At the hybrid DFT (HSE06) level, a cobalt-on-silicon substitution in sinoite (disilicon dinitride oxide) (charge +1, spin 3, about C1 symmetry, nucleus: N with 2 Si at 1.75 to 1.76 Å and 1 Co at 1.90 Å, 1.9 Å from the atom with the most spin) shows an isotropic ¹⁴N hyperfine coupling a of 9.83 MHz, an axial ¹⁴N hyperfine coupling b (A∥ = a + 2b) of 4.78 MHz, a quadrupole coupling eQVzz/h of ¹⁴N of 3.44 MHz, a field-gradient asymmetry η of 0.23, a net spin on the atom (in its Voronoi cell) of 0.800 electrons and a net s spin on the atom (in its PAW sphere) of 0.029 electrons.
At the PBEsol on HSE06 geometries level, an aluminum-on-boron substitution in h-boron nitride (at the measured lattice, charge -1, spin 1/2, about Cs symmetry, nucleus: N with 2 B at 1.41 Å and 1 Al at 1.78 Å, 3.63 Å from the atom with the most spin, mean of 2 alike) (remark: this charge is never the stable one) shows an isotropic ¹⁴N hyperfine coupling a of 3.41 MHz, an axial ¹⁴N hyperfine coupling b (A∥ = a + 2b) of 0.50 MHz, a quadrupole coupling eQVzz/h of ¹⁴N of -1.93 MHz and a net spin on the atom (in its Voronoi cell) of 0.009 electrons.
According to hybrid DFT (HSE06), a nitrogen-on-oxygen substitution complexed with a nitrogen-on-oxygen substitution in zircon-type ZrSiO$_4$ (charge +1, spin 1/2, about C1 symmetry, nucleus: N with 1 N at 1.36 Å, 1 Si at 1.78 Å and 1 Zr at 2.16 Å, part of the defect and with the most spin) (remark: a lower, rearranged state exists) has an isotropic ¹⁴N hyperfine coupling a of 28.1 MHz, an axial ¹⁴N hyperfine coupling b (A∥ = a + 2b) of 30.6 MHz, a quadrupole coupling eQVzz/h of ¹⁴N of -4.03 MHz, a field-gradient asymmetry η of 0.42, a net spin on the atom (in its Voronoi cell) of 0.596 electrons and a net s spin on the atom (in its PAW sphere) of 0.017 electrons.
According to PBEsol on HSE06 geometries, a nitrogen-on-oxygen substitution complexed with a nitrogen-on-oxygen substitution in hexagonal germania (charge +1, spin 1/2, about C1 symmetry, nucleus: N with 1 N at 1.35 Å and 2 Ge at 1.95 to 1.96 Å, part of the defect and with the most spin) has an isotropic ¹⁴N hyperfine coupling a of 18.7 MHz, an axial ¹⁴N hyperfine coupling b (A∥ = a + 2b) of 24.0 MHz, a quadrupole coupling eQVzz/h of ¹⁴N of 3.23 MHz and a net spin on the atom (in its Voronoi cell) of 0.461 electrons.
At the PBEsol on HSE06 geometries level, the nitrogen self-interstitial complexed with a hafnium-on-aluminum substitution in wurtzite aluminum nitride (charge +1, spin 1/2, about C1 symmetry, nucleus: N with 4 Al at 1.86 to 1.90 Å, 3.68 Å from the atom with the most spin, mean of 2 alike) shows an isotropic ¹⁴N hyperfine coupling a of 6.00 MHz, an axial ¹⁴N hyperfine coupling b (A∥ = a + 2b) of 1.98 MHz, a quadrupole coupling eQVzz/h of ¹⁴N of -0.35 MHz and a net spin on the atom (in its Voronoi cell) of 0.037 electrons.
According to PBEsol on HSE06 geometries, a lithium-on-gallium substitution complexed with an aluminum-on-gallium substitution in α-gallium nitride (charge 0, spin 1, about C1 symmetry, nucleus: N with 3 Ga at 1.89 to 1.91 Å and 1 Li at 1.92 Å, 3.4 Å from the atom with the most spin) has an isotropic ¹⁴N hyperfine coupling a of 2.33 MHz, an axial ¹⁴N hyperfine coupling b (A∥ = a + 2b) of 2.24 MHz, a quadrupole coupling eQVzz/h of ¹⁴N of -1.55 MHz and a net spin on the atom (in its Voronoi cell) of 0.111 electrons.
According to PBEsol on HSE06 geometries, the aluminum vacancy complexed with a nitrogen-on-oxygen substitution in θ-aluminum oxide in C2/m (charge 0, spin 1, on the Al site with 4 O at a mean 1.77 Å and the O site with 3 Al at a mean 1.83 Å, about Cs symmetry, nucleus: N with 1 O at 1.27 Å and 1 Al at 2.30 Å, part of the defect and with the most spin) has an isotropic ¹⁴N hyperfine coupling a of 25.3 MHz, an axial ¹⁴N hyperfine coupling b (A∥ = a + 2b) of -18.8 MHz, a quadrupole coupling eQVzz/h of ¹⁴N of 2.46 MHz and a net spin on the atom (in its Voronoi cell) of 1.303 electrons.
According to r²SCAN on HSE06 geometries, a niobium-on-silicon substitution in β-silicon nitride (charge 0, spin 1/2, about Cs symmetry, nucleus: N with 2 Si at 1.69 to 1.70 Å and 1 Nb at 1.95 Å, 1.95 Å from the atom with the most spin) (remark: in a test radical the isotropic part was over 25% off the all-electron value) has an isotropic ¹⁴N hyperfine coupling a of -2.52 MHz and an axial ¹⁴N hyperfine coupling b (A∥ = a + 2b) of 1.22 MHz.
According to hybrid DFT (HSE06), a nitrogen-on-oxygen substitution complexed with a lanthanum-on-zirconium substitution in monoclinic zirconium dioxide in P2$_1$/c (charge +3, spin 1/2, on the O site with 3 Zr at a mean 2.09 Å, about C1 symmetry, nucleus: N with 2 O at 1.34 to 1.36 Å, 2 Zr at 2.54 to 2.58 Å and 1 La at 3.00 Å, part of the defect and with the most spin) has an isotropic ¹⁴N hyperfine coupling a of 42.5 MHz, an axial ¹⁴N hyperfine coupling b (A∥ = a + 2b) of 40.9 MHz, a quadrupole coupling eQVzz/h of ¹⁴N of 4.87 MHz, a field-gradient asymmetry η of 0.38, a net spin on the atom (in its Voronoi cell) of 0.660 electrons and a net s spin on the atom (in its PAW sphere) of 0.023 electrons.
At the hybrid DFT (HSE06) level, nitrogen at an interstitial site complexed with a zirconium-on-hafnium substitution in monoclinic hafnia (charge 0, spin 1/2, about C1 symmetry, nucleus: N with 1 O at 1.38 Å, 2 Hf at 2.18 to 2.21 Å and 1 Zr at 2.73 Å, part of the defect and with the most spin) (remark: this charge is never the stable one) shows an isotropic ¹⁴N hyperfine coupling a of 24.0 MHz, an axial ¹⁴N hyperfine coupling b (A∥ = a + 2b) of 37.4 MHz, a quadrupole coupling eQVzz/h of ¹⁴N of -6.24 MHz, a field-gradient asymmetry η of 0.64, a net spin on the atom (in its Voronoi cell) of 0.698 electrons and a net s spin on the atom (in its PAW sphere) of 0.017 electrons.
At the r²SCAN on HSE06 geometries level, nitrogen at an interstitial site in bixbyite indium(III) oxide in Ia$\bar{3}$ (charge +2, spin 1/2, about C1 symmetry, nucleus: N with 2 O at 1.34 Å and 1 In at 2.29 Å, part of the defect and with the most spin) (remark: in a test radical the isotropic part was over 25% off the all-electron value) shows an isotropic ¹⁴N hyperfine coupling a of 57.0 MHz and an axial ¹⁴N hyperfine coupling b (A∥ = a + 2b) of 39.6 MHz.
According to PBEsol on HSE06 geometries, a nitrogen-on-carbon substitution complexed with a carbon-on-silicon antisite defect in 4H-silicon carbide in P6$_3$mc (4H polytype, charge 0, spin 1/2, on the hexagonal site of C and the quasi-cubic site of Si, about Cs symmetry, nucleus: N with 3 Si at 1.77 Å, part of the defect, 2.76 Å from the atom with the most spin) has an isotropic ¹⁴N hyperfine coupling a of 9.10 MHz, an axial ¹⁴N hyperfine coupling b (A∥ = a + 2b) of 1.02 MHz, a quadrupole coupling eQVzz/h of ¹⁴N of -2.20 MHz and a net spin on the atom (in its Voronoi cell) of 0.023 electrons.